Calculated properties

| crystal | symmetry | case | theory | remark | result |
|---|---|---|---|---|---|
| V_N–Cl complex near the SiO2/polar GaN interface | - | 1.3 Å inside GaN from interface 1, SiO2/GaN on the (0001) Ga face | r2SCAN meta-GGA | one site in one model; the defect moves or rebonds away from this site; includes a wider rearrangement of the stack; not checked against measurements | E_b(Cl) at constant q = 0 (vs. free Cl atom, E_b > 0 means bound) 2.18 eV; binding energy with respect to free atomic chlorine for a Fermi level at the GaN conduction-band edge (positive means favourable) 2.18 eV |
| CdTe | F-43m | in biaxial tension in (100), equal strains in the plane, free along its normal | r2SCAN meta-GGA | - | small-strain biaxial modulus 40 GPa |
| adsorbate-free Ir (111) facet | - | C atom (bonded to 3 H and C; one of 6 alike) of intact adsorbed W(NtBu)2(NMe2)2, adsorption density 0.63 nm⁻² | r2SCAN on r2SCAN+rVV10 geometries | - | ground-state partial charge on C from Bader analysis 0.07 e; range (max − min) of C 1s shifts over like atoms in the initial-state approximation 0.33 eV |
| C on O's site with added H near the interface of amorphous Al2O3 on β-Ga2O3(-201) | - | 0.8 Å into β-Ga2O3 from interface 1 | HISS | one site in one model; a metastable level in HSE06; the passivant doesn't stay bonded at the defect; the same calculation in HSE06 missed its lab check | (+2/+1) charge-state transition level above the valence-band edge of β-Ga2O3 2.07 eV; (+1/0) charge-state transition level above the valence-band edge of β-Ga2O3 4.06 eV |
| CH3OH(ads) → CH3(ads) + OH(ads) on EtCp-precovered Rh(211) (1.7 (EtCp) per nm²) | - | in-plane cell area 1.78 nm² | harmonic transition-state theory on r2SCAN+rVV10//rev-vdW-DF2 | the same calculation in rev-vdW-DF2 missed its lab check on clean surfaces' barriers; a lower path, on which other bonds change too, may exist; the slab's lower magnetic state isn't used | log10 of the forward rate constant in s⁻¹ at 200 °C -3.8; log10 of the forward rate constant in s⁻¹ at 300 °C -0.9; log10 of the forward rate constant in s⁻¹ at 400 °C 1.2; log10 of the reverse rate constant in s⁻¹ at 300 °C, per site at unit coverages -11.1; log10 γ (reaction probability per gas-phase collision with the surface, no blocking by the layer, 300 °C) -9.3 |
| amorphous InGaZnO4 with 6.9 OH per nm² | - | gain peak (mostly the bend of OH bonded to Ga and In) in the infrared difference spectrum (after less before, reacting groups only, field normal to the surface, 20 cm-1 line width) of the step O-H* + O-AlCl2* → (O)2AlCl* + HCl (earlier: AlCl3 monomer binds at O-H and loses Cl as HCl), 1.2 nm² cell | r2SCAN+rVV10 | such values missed their lab check in r2SCAN+rVV10; one small patch, and a learned potential made the glass; other bonds also changed, which the equation doesn't show; the product may have lower forms | harmonic frequency ω 1231 cm^-1 |
| gas-phase dissociative electron attachment e⁻ + InMe(NHtBu) → InMe⁻ + NHtBu | - | - | CCSD(T)//ωB97X-D3(BJ) | not checked against measurements | 0 K thermochemical threshold energy 1.25 eV |
| additional Cl atom in a-Ru70Ta30 | - | in one cell, at the highest saddle of the easiest endless path, with nearby atoms Ru 2.27, Ru 2.28, Ru 2.31, Ta 2.46, Ru 2.60, Ru 2.69, Ta 2.93 Å away | r2SCAN meta-GGA | a learned potential made the glass; no mode is imaginary here, as the unstable one also moves the host | chlorine vibrational wavenumber in the fixed host (lowest of three modes) 231 cm^-1; frequency of the second-lowest of the three chlorine vibrational modes with the host held fixed 289 cm^-1; highest of the three Cl vibrational frequencies with host atoms fixed 344 cm^-1 |
| monoclinic ZrO2 | P21/c | Mg_Zr–Ti_Zr center, charge 0, atom: O with 1 O at 1.50 Å, 1 Mg at 2.04 Å and 1 Zr at 2.22 Å, 2.0 Å from the defect | r2SCAN meta-GGA | - | ground-state q_Bader(O) -0.75 e; change in O Bader charge relative to the perfect crystal 0.55 e |
| wurtzite AlN | P63mc | Li on Al's site next to S on N's site, charge 0, spin 1/2, about Cs symmetry, nucleus: Al with 4 N at 1.87 to 1.90 Å, 1.9 Å from the atom with the most spin, mean of 2 alike | PBEsol on HSE06 geometries | the isotropic part lacks core polarization | ²⁷Al Fermi contact coupling A_iso -19.6 MHz; axial part b of the aluminum-27 hyperfine interaction (A∥ = A_iso + 2b) 0.79 MHz |
| AlAs | - | Si_Al–V_Al center, charge -2, atom: As with 3 Al at 2.40 to 2.41 Å, 2.2 Å from the defect | r2SCAN meta-GGA | leaves out electrons in basins with no nucleus | ground-state q_Bader(As) -1.80 e; change in As Bader charge relative to the perfect crystal 0.19 e |
| gaseous C2H5Cl | - | name: chloroethane | binary-encounter-Bethe (BEB) theory on G0W0 levels//ωB97X-D3(BJ) | not checked against measurements | electron-impact total ionization cross section (TICS) at 100 eV 9.06 Å²; electron-impact total ionization cross section (TICS) at 200 eV 7.06 Å²; electron-impact total ionization cross section (TICS) at 500 eV 4.07 Å²; electron-impact total ionization cross section (TICS) at 1000 eV 2.45 Å² |
| α-cristobalite SiO2(101) surface with a single-silanol density of 4.9 nm⁻² | - | reaction O-SbBr2* + H2O → O-SbBr(OH)* + HBr (co-reactant's ligand exchange; following O-H* + SbBr3 → O-SbBr2* + HBr; the grafted Sb is bonded to one O of the surface), A = 1.63 nm² per surface cell | transition-state theory on HSE06-D3(BJ)//r2SCAN+rVV10 | r2SCAN+rVV10 missed its lab check on barriers; a barrierless path may exist; a lower path may exist; the products lie above the transition state | log10(rate/s⁻¹) per free site from the gas at 1 Torr, 100 °C -1.9; log10(rate/s⁻¹) per free site from the gas at 1 Torr, 200 °C -1.3; log10(rate/s⁻¹) per free site from the gas at 1 Torr, 300 °C -0.9; log10(rate/s⁻¹) per free site from the gas at 1 Torr, 400 °C -0.6; log₁₀ of the first-order rate constant for reaction from the adsorbed state, in s⁻¹, at 100 °C 0.7; log₁₀ of the first-order rate constant for reaction from the adsorbed state, in s⁻¹, at 200 °C 3.0 |
| β-Ga2O3 | - | Hf_Ga–Li_Ga center, charge 0, spin 1/2, on the Ga site with 6 O at a mean 2.00 Å and the Ga site with 6 O at a mean 2.00 Å, about C1 symmetry, nucleus: Ga with 4 O at 1.81 to 1.90 Å, 1.9 Å from the atom with the most spin | HSE06 hybrid DFT | - | nuclear quadrupole coupling constant (NQCC) of gallium-69 23.9 MHz; quadrupole asymmetry parameter 0.43; spin density integrated over the atom's Voronoi cell -0.005 electrons; N_s↑ − N_s↓ in the atom's PAW sphere -0.005 electrons; p-orbital spin population in the atom's PAW sphere -0.010 electrons; d contribution to the site's PAW-sphere spin magnetisation 0.006 electrons |
| sulfur interstitial in the subsurface region of Mo(111) | - | S in its lowest-energy position at 2.15–4.3 Å depth, 1.9 atoms nm⁻² | r2SCAN+rVV10 on rescaled rev-vdW-DF2 geometries | the same calculation in rev-vdW-DF2 missed its lab check on pure metals; metastable, as a structure with a displaced host atom lies over 1 eV lower | absorption energy (S referenced to gas-phase H2S − H2, negative = exothermic) 3.43 eV; energy referenced to sulfur adsorbed on the surface 6.30 eV |
| nitrided SiO2 film on the Si(001) substrate | - | N atom (bonded to 3 Si at 1.73 to 1.75 Å; 2.7 Å from the defect's centre; 0.3 Å into the amorphous SiO2 from the interface) at a regular Si-Si bond with added O (charge 0; 1.1 Å into the Si from the interface) in a stack | HSE06 ΔSCF | atoms' shifts narrowly missed their lab check; one small model of the interface | N 1s binding energy shift with respect to the same atom without the defect -0.03 eV |
| F-43m BAs containing 5.7×10²⁰ cm⁻³ of Si_B defects (1.56% of B sites) | - | periodic neutral impurities, r2SCAN lattice of the undoped host, spin-orbit coupling neglected | HSE06 on r2SCAN geometries | not checked against measurements | electron Fermi energy (E_F − E_c) from the unperturbed host band structure at the same carrier concentration 0.205 eV; DOS at the Fermi level in the rigid-band approximation (undoped host, same electron density) 4.5e+21 per eV per cm³ |
| (100) surface of β-ZrF4 | - | reaction Zr* + 4 F* + 2 CH3COOH(g) → Zr vacancy + ZrF2(CH3COO)2(g) + 2 HF(g) at a top Zr atom (originally bonded to 6 F), surface area of 1.54 nm² per cell | ωB97M-V//r2SCAN+rVV10 | r2SCAN+rVV10 missed its lab check on which materials etch | net reaction energy per atom removed 3.62 eV |
| the reaction Ti(cyclo[CCHCHCHCH])* → Ti* + cyclo[CCHCHCHCH]* on Si/Ti-terminated Ti5Si3(0001) | - | - | harmonic transition-state theory on r2SCAN+rVV10//rev-vdW-DF2 | the same calculation in rev-vdW-DF2 missed its lab check on barriers; run without spin, with rev-vdW-DF2's change with spin added; the program warned about an electronic state; the saddle has no imaginary mode on a rigid slab | log10 of the forward rate constant in s⁻¹ at 200 °C 3.0; log10 of the forward rate constant in s⁻¹ at 300 °C 4.7; log10 of the forward rate constant in s⁻¹ at 400 °C 5.8; log10 of the reverse rate constant in s⁻¹ at 300 °C, per site at unit coverages 8.3 |
| SiH3SiH2SiH2 coadsorbed with a pre-existing acetylacetonate adlayer (1.9 acac per nm²) on a Ni/Si-terminated NiSi(111) slab | - | 1.54 nm² cell, acac: acetylacetonate | rev-vdW-DF2 | - | Bader charge on the adsorbate (net) -0.11 e; ΔΦ (after minus before adsorption) 0.03 eV; highest harmonic wavenumber of the adsorbate 2173 cm^-1 |
| a bilayer of GaSe-type In2SeTe (Se-In-In-Te from the bottom) in AbbA BccB stacking | - | sites lettered from the bottom, anions in capitals | HSE06-D3(BJ) on r2SCAN+rVV10 geometries | not checked against measurements | potential step (top vacuum minus bottom vacuum) 495.1 mV |
| zb-Al0.75Sc0.25N with 2.08% P on the anion sublattice | - | fully relaxed Al36Sc12PN47 supercell, one special quasi-random structure | HSE06 on r2SCAN+rVV10 geometries | not checked against measurements | total energy relative to the wurtzite structure 103.1 meV per formula unit |
| adsorbate-free Co (0001) facet | - | C atom (bonded to H and 2 C, and to Co of the surface; one of 2 alike) of intact adsorbed Mo(C6H6)2, adsorption density 1.19 nm⁻² | r2SCAN+rVV10 | partly dissociated, with a bond stretched by over 18% | C–H bond length 1.09 angstrom; C–C bond length 1.46 angstrom; C–Co bond length to the surface 2.06 angstrom; height above the topmost non-hydrogen atom of the adsorbate-free surface 2.3 angstrom |
| gaseous ZnBrI | - | name: bromoiodozinc | binary-encounter-Bethe (BEB) theory on G0W0 levels//ωB97X-D3(BJ) | this method missed its lab check | σ_max (total electron-impact ionization) 12.3 Å² |
| monoclinic Al7BN8 | Cm | point defect Ce_Al, ordered alloy, 4b site with 4 N nearest neighbors at an average distance of 1.90 Å, chemical potentials set to those of the pure elements | HSE06 hybrid DFT | a hybrid suits this metal reservoir poorly; not checked against measurements | formation energy at the VBM for charge state -2 10.83 eV |
| HfZrO4 | Pc | F_O–La_Hf center, ordered alloy, ground-state structure in each charge state | HSE06 hybrid DFT | not checked against measurements | Ω_rel for q = -1 with E_F at the valence-band maximum 16.3 Å^3; relaxation volume in charge state -1 with the Fermi level at the conduction band minimum 14.5 Å^3 |
| hexagonal SiC | P63mc | C-site Cl at the C-core 90° partial (Shockley type, basal plane), 4H polytype, Burgers vector 1/3⟨1-100⟩, line along ⟨11-20⟩, glide plane (0001), core structure: glide set, with the single-period reconstruction, one defect per 12.3 Å of line | r2SCAN meta-GGA | - | d_NN(Cl) at the dislocation core, q = +1 2.15 angstrom; net atomic charge of Cl at the dislocation core from Löwdin population analysis, charge state +1 0.15 e; distance of the lowest-energy site from the dislocation core centre, charge state +1 3.6 angstrom; percentage excess in Voronoi volume, in the pristine core, at its preferred site in charge state +1 3.4 % |
| sapphire (Al2O3) | - | C_O–Ga_Al center, charge 0, spin 1, about C1 symmetry, nucleus: C with 1 Ga at 1.90 Å and 3 Al at 1.94 to 2.13 Å, part of the defect and with the most spin | HSE06 hybrid DFT | - | carbon-13 contact hyperfine coupling 24.3 MHz; b(¹³C) (where A∥ = a + 2b) -34.8 MHz; spin density integrated over the atom's Voronoi cell 1.425 electrons; N_s↑ − N_s↓ in the atom's PAW sphere 0.033 electrons; p-orbital spin population in the atom's PAW sphere 0.759 electrons |
| 2H-WS2 (P63/mmc) with a substitutional Os_W density of 7.7×10²⁰ cm⁻³ (4.17% of the W sublattice) | - | bulk layered crystal, periodic neutral dopants, undoped r2SCAN+rVV10 lattice, site symmetry mm2, no SOC | LAK on r2SCAN+rVV10 geometries | not checked against measurements | change in energy on doping of the fourth-lowest level of the split conduction band edge 0.026 eV; spectral weight of the fourth-lowest level into which the conduction band edge splits 19 %; shift on doping of the fifth-lowest level into which the conduction band edge splits 0.325 eV; spectral weight of the fifth-lowest level into which the conduction band edge splits 9 % |
| [Ni(C2H8N2)2(H2O)2]²⁺ + C2H8N2 = [Ni(C2H8N2)3]²⁺ + 2 H2O (aqueous) | - | ligand, in any protonation state: ethylenediamine | PBE0-D3(BJ)/SMD//B3LYP-D4 with no outer waters | the same calculation in ωB97M-V/SMD missed its lab check; the method's mean absolute error on like measurements is 10.0 log units | binding constant expressed as log10 K at 25 °C 10.4 |
| ferroelectric orthorhombic HfO2 | - | C_O–N_O center, charge 0, spin 1/2, on the O site with 4 Hf at a mean 2.18 Å and the O site with 4 Hf at a mean 2.18 Å, about C1 symmetry, nucleus: O with 3 Hf at 2.01 to 2.26 Å, 2.59 Å from the atom with the most spin | r2SCAN on HSE06 geometries | the electron may be partly the host's own | ¹⁷O NQCC 1.71 MHz; spin density integrated over the atom's Voronoi cell 0.031 electrons |
| gaseous SeH(NCO) | - | name: hydrido(isocyanato)selenium | binary-encounter-Bethe (BEB) theory on G0W0 levels//ωB97X-D3(BJ) | not checked against measurements | Maxwellian electron-impact ionization rate coefficient at T_e = 2 eV 2.5e-16 m³/s; Maxwellian electron-impact ionization rate coefficient at T_e = 3 eV 1.9e-15 m³/s; Maxwellian electron-impact ionization rate coefficient at T_e = 5 eV 1.2e-14 m³/s; Maxwellian electron-impact ionization rate coefficient at T_e = 10 eV 6.1e-14 m³/s |